Within HISS + one-dimensional multiphonon theory with HSE06 coupling, V_O–Zr_Si in α-quartz SiO₂ (total spin moment of 0 μB in the 0 charge state and 1 μB in the -1 charge state) (remark: from an extrapolated curve; such values missed their lab check badly, and real capture can be far faster) is found to have a direct non-radiative multiphonon capture cross-section for electrons at room temperature, defect initially in charge state 0 of 4e-16 cm².

Within DLPNO-CCSD(T)/CBS//B3LYP-D4 plus ωB97M-V/SMD solvation, the aqueous cleavage of the Si-Ge bond of SiH3-GeH3 (a cluster model of SiGe) by acid hydrolysis with H3O⁺ (3 further explicit waters, etchant at 1 mol/L, direct path with no adduct) (remark: this method missed its lab check; probably too high, as the hydronium must stay beside the bond) is found to have a G(reactant complex) − G(separated reactants) at 25 °C of 35.8 kJ mol⁻¹, a Gibbs free energy of the transition state (Si–O formation, Si–Ge cleavage, 2 H transfers) relative to the separated reactants at 25 °C of 171.4 kJ mol⁻¹ and a Gibbs free energy of the product complex relative to the separated reactants at 25 °C of -9.1 kJ mol⁻¹.

A vacancy of O in ceria (CeO2) (Fm-3m) (charge +2) was studied in r2SCAN meta-GGA (remark: such values missed their lab check), where its O 1s binding-energy shift from the defect-free crystal in the initial-state approximation (average of 6 atoms 2.5 Å from the defect center) equals 0.27 eV and its O 1s binding-energy shift from the defect-free crystal in the initial-state approximation (average of 6 atoms 3.9 Å from the defect center) equals 0.23 eV.

a Ge dangling bond with two Ge and one Si back-bond near the SiO₂/Si₀.₂₅Ge₀.₇₅(001) interface, the Si₀.₂₅Ge₀.₇₅ relaxed (0.5 Å into the Si0.25Ge0.75 from interface 2, total charge 0, reaction: Ge-H + H2O → Ge-OH + H2) was studied in RPBE + transition-state theory with a kT/h prefactor (remark: one path at one site in one model; the products have a lower arrangement; not checked against measurements), where its log10 of the backward rate constant in s⁻¹, including ZPE correction, at 125 °C equals 1.7 and its log10 of the backward rate constant in s⁻¹, including ZPE correction, at 400 °C equals 6.5.

Within PBE0-D3(BJ)/SMD//B3LYP-D4, the cleavage of the Si–Si bond in the Si cluster model SiH(SiH₃)₂-SiH₃ by HF in water (explicit solvation by 6 extra waters, 1 molar etchant, direct channel, not via an adduct) (remark: this method missed its lab check) is found to have an overall free-energy barrier ΔG‡ (25 °C, largest climb from the reactants or any earlier minimum) of 128.0 kJ mol⁻¹ and a per-bond log10 TST rate (rate in s⁻¹) for 1 M etchant at T = 25 °C of -9.6.

Within LAK on r2SCAN geometries, a Zn atom (bonded to 4 O and 1 H; to 5 O without the defect; 2.14 Å from the defect) at an O vacancy holding one H (charge +1; as H on metal; the missing O was bonded to 2 In and 2 Zn; nearest metals Zn at 2.2 Å, Zn at 2.3 Å, In at 2.3 Å, In at 2.6 Å and In at 3.0 Å) in amorphous In-Zn oxide (In:Zn = 2:1) (remark: such values missed their lab check; a learned potential made the glass) is found to have a ⁶⁷Zn quadrupolar coupling constant C_Q of 18.9 MHz.

The point defect Br_O in bixbyite In₂O₃ (Ia3̄) (charge +2, spin 1/2, about C1 symmetry, nucleus: In with 6 O at 2.11 to 2.27 Å, 2.27 Å from the atom with the most spin) was studied in DD-PBE0 on HSE06 geometries (remark: the isotropic part lacks core polarization), where its ¹¹⁵In isotropic hyperfine constant equals -65.7 MHz and its axial hyperfine parameter b for indium-115 (with A∥ = a + 2b) equals -2.13 MHz.

Si(GeH₃)₂(OH)-GeH₃ Si-Ge bond oxidation by peracetic acid (PAA) with HF in water, cluster model of SiGe (stepwise oxidation mechanism, with 3 additional explicit waters, etchant as a preformed complex at 1 M) was studied in ωB97M-V/SMD//B3LYP-D4 (remark: this method missed its lab check; ωB97M-V's barriers for Ge and SiGe are far above those from measured etch rates), where its gas-phase electronic contribution to the activation free energy at 25 °C equals 12.4 kJ mol⁻¹, its solvation part of ΔG_act (continuum model, T = 25 °C) equals 13.2 kJ mol⁻¹, its zero-point energy contribution to the Gibbs free energy of activation at 25 °C equals -0.1 kJ mol⁻¹, its thermal enthalpy term ΔH‡_therm of the Gibbs energy of activation at 25 °C equals -1.9 kJ mol⁻¹ and its entropy correction (-TΔS) to the Gibbs activation energy at 25 °C equals 61.6 kJ mol⁻¹.

The point defect Au_Hf in HfZrO₄ (Pc) (total spin moment of 0 μB in the -1 charge state and 1 μB in the -2 charge state) was studied in HSE06 hybrid DFT (remark: the host also self-traps holes; such barriers missed their lab check, and real ones can be far lower), where its height of the crossing point above the initial-state minimum in the configuration coordinate diagram, hole capture at q = -2 equals 0.77 eV and its Marcus barrier for hole capture in charge state -2 equals 0.54 eV.

the gas-phase dissociative ionization e⁻ + Pd(OH)(dmap) → Pd(OH) + dmap⁺ (rearranged) + 2 e⁻ (dmap: 1-dimethylamino-2-propoxo) was studied in B2GP-PLYP-D3(BJ)//ωB97X-D3(BJ) (remark: not checked against measurements), where its thermodynamic threshold (T = 0 K) equals 7.53 eV.

A Cl atom (in Cl3Si; bonded to Si, and to Pd of the surface) of reacted SiCl4 (split into Cl3Si (on Pd) and Cl (on Pd)) on clean Pd(111) (adsorption density 0.95 nm⁻²) was studied in RPBE ΔSCF on r2SCAN+rVV10 geometries (remark: not checked against measurements; other products may be lower), where its Cl 2p3/2 binding energy shift relative to Cl bonded to Si in gas-phase SiCl₄ (work function of the adsorbate-free surface added) equals -3.27 eV.

An O atom (bonded to 3 Ga; 3.32 Å from the defect) at interstitial H (charge -1; as a hydroxyl; nearest metals Ga at 2.4 Å, Ga at 2.5 Å, Ga at 2.5 Å, Ga at 2.7 Å and Ga at 2.8 Å) in amorphous In-Ga-O with In:Ga = 1:5 was studied in LAK on r2SCAN geometries (remark: such values missed their lab check; a learned potential made the glass; metals trap two of the electrons, and in HSE06 such forms are almost never as stable as charge +1), where its ¹⁷O NMR quadrupolar coupling parameter C_Q equals 4.66 MHz.

Pt_Zr in a-Zr₄₁Si₁₁N₄₈ (arithmetic mean over sites) was studied in PBEsol on r2SCAN geometries (remark: not checked against measurements; a learned potential made the glass), where its energy of substitution with Pt and Zr chemical potentials taken from the bulk elements equals 3.12 eV.

Within r2SCAN+rVV10, a neutral S atom on Si's site in clean Si(001)-2×1, strained by +1.5% in its plane (2.44 nm² cell) (remark: this method missed its lab check; its electronic state is in doubt; may include the trapping of the dopant's carrier; the reference's carrier lies at the surface, so it depends on that one's depth) is found to have a ΔE(9→top), negative when favorable of -2.98 eV, an energy of the atom in the third layer under a dimer row relative to the ninth layer of -1.18 eV, a segregation energy from the ninth to the fourth atomic layer (between the dimer rows), negative if favourable of -0.28 eV and a segregation energy from the ninth to the sixth atomic layer, negative if favourable of -0.21 eV.

Within r2SCAN meta-GGA, an O atom (bonded to 2 In and 2 Zn; 3.13 Å from the defect) at an O vacancy (charge +2; the missing O was bonded to 1 Ga and 3 Zn; nearest metals Zn at 2.2 Å, Zn at 2.3 Å, Zn at 2.3 Å, Ga at 2.7 Å and Zn at 3.2 Å) in amorphous In-Ga-Zn oxide (In:Ga:Zn = 1:1:2) (remark: not checked against measurements; a learned potential made the glass; without the cell's charged background, about 0.2 eV higher per unit of positive charge; with the core hole its sign may differ) is found to have an initial-state contribution to the O 1s binding energy shift from the average over O atoms in the defect-free film of 0.47 eV and a change in the atom's initial-state O 1s binding energy on introducing the defect of 0.39 eV.

the Al(OH)F(H₂O)-NHAl(OH)₂(H₂O) cluster model of AlN in the second intermediate state of aluminum–nitrogen bond scission by HF₂⁻ in water (3 further explicit waters, etchant at 1 mol/L, a path on which the metal first binds the new group; at this point: with the bond whole and a new group other than water on the metal) was studied in B3LYP-D4/C-PCM, where its internuclear distance of the scissile Al–N bond to the leaving group equals 2.025 Å.

the aqueous cleavage of the Si-N bond of SiF2-NH in the ring SiF2NH(SiH2NH)3 (a cluster model of silicon nitride) by OH⁻ (3 further explicit waters, etchant at 1 mol/L, associative path) was studied in ωB97M-V/SMD//B3LYP-D4 (remark: this method missed its lab check), where its G(reactant complex) − G(separated reactants) at 25 °C equals 28.3 kJ mol⁻¹, its Gibbs free energy of the first transition state (Si-O bond formation) relative to the separated reactants at 25 °C equals 42.3 kJ mol⁻¹, its G(first intermediate, adduct) − G(separated reactants) at 25 °C equals 30.9 kJ mol⁻¹, its free energy of intermediate 2 (an adduct) with respect to the isolated reactants at 25 °C equals -46.8 kJ mol⁻¹, its ΔG(INT3, adduct) vs. separated reactants at 25 °C equals 9.0 kJ mol⁻¹ and its free-energy change at 25 °C on going from the separated reactants to the fourth transition state (in which Si–N breaks and H is transferred) equals 13.6 kJ mol⁻¹.

CdTe (F-43m) with Sb on 6.25% of the Te sites (9.0×10²⁰ cm⁻³) (periodic array of neutral dopants, at the undoped r2SCAN+rVV10 lattice, no spin-orbit coupling) was studied in TASK on r2SCAN geometries (remark: not checked against measurements), where its energy shift upon doping of the lowest component of the split valence band maximum equals -0.428 eV, its share of the valence-band-edge spectral weight in the lowest split level equals 17 %, its energy of the second-lowest VBM-derived level in the doped crystal relative to the undoped VBM equals 0.249 eV and its spectral weight in the next-to-lowest level arising from valence band edge splitting equals 82 %.

The reaction InCl3(g) → InCl2* + Cl* (dissociative adsorption) at the two atoms of one dimer (bare Si and bare Si) on otherwise Cl-covered Si(001) with a (2×1) reconstruction (lateral cell area of 2.36 nm²) was studied in RPBE//r2SCAN+rVV10 (remark: not checked against measurements), where its energy change on going from the separated reactants to the product equals -1.73 eV.

Within LC-ωPBE-D3(BJ)/SMD//B3LYP-D4, HF attack on an AlCl₂(H₂O)-AsH₂ cluster representing AlAs with Al–As bond rupture in aqueous medium (explicit solvation by 3 extra waters, 1 molar etchant, direct channel, not via an adduct) (remark: this method missed its lab check; the change with temperature is unreliable; the metal has fewer neighbors than in many solids, so may react far more easily than its film; the metal may hold too few waters; ωB97M-V's barriers on metals are below measured ones) is found to have a per-bond log10 TST rate (rate in s⁻¹) for 1 M etchant at T = 80 °C of 3.4.

AlH2(Me-amd) adsorbed on Al/Cu-terminated η2-CuAl(001) (axes b < c < a) (Me-amd: N,N'-dimethylacetamidinate) was studied in rev-vdW-DF2, where its minimum adsorbate–surface Al–Cu distance equals 2.72 Å, its shortest Al(adsorbate)–Al(surface) bond length equals 3.12 Å, its minimum adsorbate–surface N–Al distance equals 2.01 Å, its minimum adsorbate–surface C–Al distance equals 2.07 Å, its minimum adsorbate–surface H–Cu distance equals 1.66 Å and its intramolecular Al–N bond length of the adsorbed species equals 1.93 Å.

the Si–O bond-breaking reaction in the etching of SiO₂ by aqueous OH⁻ with N(CH₃)₄⁺, modeled by the Si(OH)F₂-OSi(OH)₃ cluster (associative reaction path, 1 M etchant as a preformed complex, 3 added explicit waters) was studied in r2SCAN-D4/SMD//B3LYP-D4 (remark: this method missed its lab check; in ωB97M-V/SMD it lies below a neighboring minimum, so is no barrier from that side), where its Gibbs free energy of the first transition state (Si-O bond formation) relative to the separated reactants at 25 °C equals -22.1 kJ mol⁻¹.

An O atom (bonded to 3 In; 3.94 Å from the defect) at interstitial H (charge +1; as a hydroxyl; nearest metals Ga at 2.5 Å, In at 2.6 Å, In at 2.9 Å, In at 3.0 Å and In at 3.1 Å) in amorphous In-Ga-O with In:Ga = 3:1 was studied in r2SCAN meta-GGA (remark: not checked against measurements; a learned potential made the glass; without the cell's charged background, about 0.2 eV higher per unit of positive charge; with the core hole its sign may differ), where its initial-state contribution to the O 1s binding energy shift from the average over O atoms in the defect-free film equals 0.10 eV and its change in the atom's initial-state O 1s binding energy on introducing the defect equals 0.05 eV.

In-doped MgZnO₂ (Pmc2₁), 6.25% In_Zn, 1.3×10²¹ cm⁻³ (ordered alloy, periodic dopants in charge state q = 0, undoped lattice parameters from r2SCAN, w/o SOC) was studied in TASK on r2SCAN geometries (remark: the same calculation in HSE06 missed its lab check), where its calculated host band gap change from the same number of free electrons alone (jellium countercharge, no dopant atoms) equals -0.095 eV, its increase in the absorption threshold energy on adding the same number of electrons to the undoped host in jellium equals 0.948 eV, its Drude effective mass of the pure host with as many conduction electrons on a homogeneous positive background equals 0.512 mₑ and its unscreened plasma energy Ep of the undoped host with an equal conduction-electron density on a uniform positive background equals 1.89 eV.